Simulation summary

DFT (r2SCAN) run on PbSb2O6 (space group P-31m), +0.8% biaxial strain in the (10-10) plane finished: electron effective mass = 0.41 m_0
DFT-PBEsol run on Nb₂Ta₂CN₃ (space group Cm) finished: unit cell dimension a = 13.11 Å, b-axis lattice constant = 3.183 Å, c-axis length = 5.494 Å, theoretical density = 9.588 g/cm3, mean nearest-neighbor separation = 2.000 Å, interaxial angle β in the conventional cell = 114.6 deg